Simulation summary

Calculations on Si4Ge3Sn (space group Cm, no. 8) with PET-OMat-S (machine-learned potential) yield a volume per atom of 23 Å³ per atom. With HSE06 hybrid DFT, we obtain for the (101) facet of WAl (space group P4/nmm, no. 129) (11.3 Å thin film) an electron work function of 3.9 eV. Calculations on Lu6AsS4 (space group Cmcm, no. 63) with HISS yield a volume per atom of 21 Å³ per atom. Calculations on the (100) facet of CaIrPtSi2 (space group P4/nmm, no. 129) (6.1 Å thin film) with optB86b-vdW (remark: doubtful: it includes the strain energy of another functional's geometry) yield a specific surface energy of 1.7 J m⁻². With GGA-PBEsol, we obtain for the (010) facet of RbKPt2O4 (space group Amm2, no. 38) (11.8 Å thin film) a specific surface energy of 0.2 J m⁻². Calculations on the (110) facet of Mn2As2O7 (manganese(II) diarsenate) (space group C2/m, no. 12) (10.4 Å thin film) with r2SCAN+rVV10 (remark: not the ground state) yield an electron affinity of 4.2 eV. Calculations on Pt2IBr2Cl3 (space group Cc, no. 9) with r2SCAN meta-GGA (remark: doubtful) yield a hole effective mass (harmonic mean over directions) of 6.653 m0. With r2SCAN meta-GGA, we obtain for the (110) facet of TaMnCo2 (space group Fm-3m, no. 225) (6.2 Å thin film) a D(E) averaged from about 0.2 eV below to about 0.2 eV above EF of 0.744 states/eV per atom, a DOS spin polarization near EF of -29.57 % and a largest atomic spin magnetic moment of 3.899 μB.